| compound | symmetry | system | lab value | theory | remark | result |
|---|---|---|---|---|---|---|
| PbSnO2 | R3m | +3% biaxial strain in the (0001) plane | - | PBE | - | relative change in the (0001) interplanar spacing -3.555 % |
| ordered AlP0.75As0.25 | R3m, No. 160 | applied [1-100]–[0001] shear of +2.25% | - | PBE | without LO-TO splitting | highest phonon wavenumber at q = 0 (without LO–TO splitting) 447 cm^-1 |
| Fe2CoPt2Ir3 | Pmm2 | -1% biaxial strain in the (010) plane | - | PBEsol | - | volume 13.1 Å³/atom |
| SnGe3 | P-4m2 | - | - | PBEsol+SOC | - | electronic density of states near the Fermi level (within about 0.2 eV) 0.058 states/eV per atom |
| ordered In0.5Ga0.5S | P-6m2, No. 187 | - | - | PBE+D3(BJ) | - | calculated lowest direct band-gap energy E_dir 1.033 eV |
| ordered Ge0.375Si0.625 | Pmm2, No. 25 | - | - | SevenNet-0 (machine-learned potential) | without LO-TO splitting | highest phonon wavenumber at q = 0 (without LO–TO splitting) 384 cm^-1 |
| rubidium trisulfide | Cmc2_1, No. 36 | (100) biaxial strain, ε = -1% | - | LDA | doubtful: the differences between the cells may be largely numerical noise or rounding | mh* (harmonic average over directions) 3.015 m_e |
| GaAl2As3 | P-3m1, No. 164 | - | - | LDA | - | electronic density of states near the Fermi level (within about 0.4 eV) 0.437 states/eV per atom |
| CaGa2 | P6/mmm, No. 191 | relaxed from P6/mmm | - | r2SCAN | doubtful: it includes the strain energy of another functional's geometry | relative energy E_rel (reference: R-3m structure) -139.8 meV/atom |
| lanthanum scandate | P3m1, No. 156 | - | - | PBEsol | - | effective mass of electrons 1.00 m_e |
| SrZrGa2Pb2 | Amm2, No. 38 | - | - | PBE | - | volume 27.4 Å³/atom |
| BaSrTi2S6 | P-6m2, No. 187 | - | - | RPBE | doubtful | electronic density of states near the Fermi level (within about 0.2 eV) 0.206 states/eV per atom |
| Li3Cd | Fm-3m, No. 225 | - | - | LDA | - | volume 16.3 Å³/atom |
| Sc4GeO8 | C2/m, No. 12 | constrained to the Ga4GeO8 lattice | - | rSCAN | - | calculated lowest direct band-gap energy E_dir 4.269 eV |
| Sr2Hf2Pb2Bi | Cc | - | - | PET-OMAD-S (machine-learned potential) | - | Hill shear modulus 16.07 GPa; VRH Young's modulus 43.05 GPa; VRH Poisson's ratio 0.339; polycrystalline longitudinal sound velocity 2.651 km s⁻¹; transverse wave speed cT in a polycrystalline solid 1.308 km s⁻¹; Debye characteristic temperature from elastic data 142.0 K |
| TiAgAl2 | P4/mmm | - | - | PBEsol | - | electronic density of states near the Fermi level (within about 0.2 eV) 0.483 states/eV per atom; mean carrier speed at the Fermi energy 4.567 10⁵ m/s; unscreened plasma energy averaged over polarisation directions 4.391 eV; intraband plasma frequency ωp (E ∥ ab) 3.996 eV; ħω_p,c 5.089 eV; directionally averaged resistivity–mean free path product 14.02 10⁻¹⁶ Ω m² |
| Ga4TeSe2S | P3m1, No. 156 | - | - | SevenNet-l3i5+D3(BJ) (machine-learned potential) | - | heat of formation -0.51 eV atom⁻¹ |
| ordered PbSe0.5Te0.5 | R-3m, No. 166 | - | - | PET-OMAD-S (machine-learned potential) | - | lowest zone-center optical phonon frequency (negative if imaginary) 46.89 cm^-1 |
| AgCo5Sn2 | Pm, No. 6 | - | - | MACE-MPA-0 (machine-learned potential) | - | heat of formation 0.17 eV atom⁻¹ |
| Ti2NbN3 | Immm, No. 71 | +2.25% biaxial strain parallel to (001), zero out-of-plane strain | - | SevenNet-l3i5 (machine-learned potential) | - | energy difference ΔE with respect to the unstrained lattice 21.12 meV/atom; mean in-plane stress (negative in compression) 14.41 GPa |
| CuIn2Se3Br | P1 | - | - | PBE | - | calculated lowest direct band-gap energy E_dir 0.563 eV |
| silver sulfide | Cmcm, No. 63 | (100) biaxial strain, ε = +2.4% | unstrained Ag2S (low-temperature monoclinic, P21/c): band gap = 1.0 eV (298 K) | GLLB-SC | - | calculated lowest direct band-gap energy E_dir 2.076 eV |
| W2Mo2S5Se3 | P3m1, No. 156 | (0001) biaxial strain, ε = +3.6% | - | r²SCAN+D3(BJ) | without LO-TO splitting | highest phonon wavenumber at q = 0 (without LO–TO splitting) 431 cm^-1 |
| CaIrO3-type Ga2O3 | Cmcm | - | Ga2O3 (C2/m): formation enthalpy = -1079 kJ/mol | r²SCAN+D3(BJ) | doubtful: it includes the strain energy of another functional's geometry | heat of formation -1.86 eV atom⁻¹ |